According to r²SCAN+SOC, the (10-10) surface of IrPt2 (space group P-3m1) (21.5 Å film) has a surface energy of 2.04 J/m².
At the HISS level, the (11-20) surface of SrNiF6 (space group R-3m) (3.6 Å film) (remark: doubtful: it includes the strain energy of another functional's geometry) shows a surface energy of 0.24 J/m².
At the vdW-DF-cx level, the (110) surface plane of lanthanum platinum silicide (La3Pt2Si4) (space group C2/m, monoclinic) (film thickness 7.8 Å) (remark: doubtful: it includes the strain energy of another functional's geometry) shows a surface energy of 1.56 J/m².
According to vdW-DF-C09, the (110) surface of Fe3CoNi (space group P4mm) (6.9 Å film) (remark: doubtful: it includes the strain energy of another functional's geometry) has a surface energy of 3.17 J/m².